First-principles data

At the r²SCAN level, a pair made of a C-on-Si antisite defect and Al substituting for Si in β-SiC (3C polytype, charge -1, Cs symmetry) shows a mean distance from C to 4 C neighbours (for the defect's C) of 1.677 Å and a net spin moment of 0 μB.